First-principles data

[LAK on r2SCAN geometries] a-InGaZnO₄ (low density, 5.24 g/cc), O atom (bonded to 2 Ga and 1 Zn; 2.50 Å from the defect) at interstitial H (charge +1; as a hydroxyl; nearest metals In at 2.6 Å, Zn at 2.7 Å, Zn at 2.7 Å, Zn at 2.7 Å and Ga at 3.3 Å) (remark: such values missed their lab check; a learned potential made the glass): ¹⁷O QCC (C_Q) = 4.32 MHz
[rev-vdW-DF2//r2SCAN+rVV10] AlN(10-10) with NH₂ on every surface Al and H on every surface N, one per atom, reaction N-H* + N-AlMe2* → (N)2AlMe* + CH4 (later ligand exchange; following N-H* + AlMe3 → N-AlMe2* + CH4; the grafted Al is bonded to one N and one NH2 of the surface), slab model with a 0.93 nm² lateral cell (remark: not checked against measurements): reaction energy to the separated products = 0.53 eV, best-site reaction energy, products separated = 0.16 eV, ΔE_r to the adsorbed product state, prior to desorption = 0.43 eV, desorption energy of the gaseous product = 0.11 eV